| Crystal | Symmetry | Theory | Formation energy [eV per atom] |
|---|---|---|---|
| Ni4FeGa5 | P4/mmm | r2SCAN | -0.3 |
| BiScOS<sub>2</sub> | P4/nmm | PBEsol | -1.5 |